Calculated properties

At the HSE06 level, Cs3NbO4 in Imm2, No. 44 shows a cell parameter a of 6.657 Å, a b of 9.160 Å, a lattice parameter c of 7.064 Å, a ρ of 4.284 g cm⁻³, a ⟨d_NN⟩ of 2.212 Å and a shortest bond length from Cs to its first coordination sphere of 2.787 Å.
According to r²SCAN, Sc9Al3N2 in P-3m1, No. 164 (at 12 GPa) has a cell parameter a of 6.041 Å, a lattice parameter c of 7.409 Å, a ρ of 3.641 g cm⁻³, a ⟨d_NN⟩ of 2.319 Å, a shortest bond length from Al to its first coordination sphere of 3.015 Å and a longest Al–neighbour distance in the first coordination sphere of 3.032 Å.
According to PBEsol, Fe2Pd5 in C2/c, No. 15 ([010] axis strained uniaxially by -0.8%) has a cell parameter a of 12.07 Å, a b of 4.603 Å, a lattice parameter c of 7.009 Å, a ρ of 11.01 g cm⁻³, a ⟨d_NN⟩ of 2.616 Å and a shortest bond length from Pd to its first coordination sphere of 2.604 Å.
At the PBEsol level, Rh4CoPtAl6 in P4/mmm, No. 123 shows a cell parameter a of 2.923 Å, a lattice parameter c of 18.33 Å, a ρ of 8.778 g cm⁻³ and a ⟨d_NN⟩ of 2.555 Å.
At the PBEsol level, AgHgSbSe2 in P2_1/m, No. 11 (remark: doubtful) shows a cell parameter a of 6.271 Å and a lattice parameter c of 8.310 Å.
At the r²SCAN level, MgSnSTe in P4/mmm, No. 123 (at 2 GPa) shows a cell parameter a of 4.205 Å, a lattice parameter c of 5.653 Å, a ρ of 5.028 g cm⁻³, a ⟨d_NN⟩ of 2.827 Å and a mean Mg-site bond distance (CN = 6) of 2.924 Å.
At the r2SCAN+D3(BJ) level, Hf2Zr2Se7Te in Cm, No. 8 ([001] axis strained uniaxially by -1%) shows a cell parameter a of 26.04 Å, a b of 3.799 Å, a lattice parameter c of 6.505 Å, a ρ of 6.496 g cm⁻³, a ⟨d_NN⟩ of 2.682 Å and a shortest bond length from Zr to its first coordination sphere of 2.667 Å.
At the r²SCAN level, Ta5Mo2 in R-3m, No. 166 shows a cell parameter a of 4.629 Å, a lattice parameter c of 19.58 Å, a ρ of 15.03 g cm⁻³ and a ⟨d_NN⟩ of 2.732 Å.